Calculated properties

Within RPBE, LiF [Fm-3m] ([111] tensile deformation with full transverse and shear relaxation) (remark: past the first instability in r2SCAN) is found to have a true stress at 47.5% tensile strain of 29.8 GPa, a true stress at 50% tensile strain of 29.7 GPa, a true stress at 52.5% tensile strain of 29.6 GPa, a true stress at 55% tensile strain of 29.3 GPa and a true stress at 57.5% tensile strain of 28.9 GPa.